crystal; space group; theory; remark; νLO(Γ) [cm⁻¹]; experimental value
powellite (calcium molybdate); -; GGA-PBEsol; the highest of several in any direction; 900; -
wurtzite BeO; P63mc; BLYP; the highest of several in any direction; 1061; zone-centre LO phonon = 1085 cm⁻¹ (wurtzite, single crystal, A1)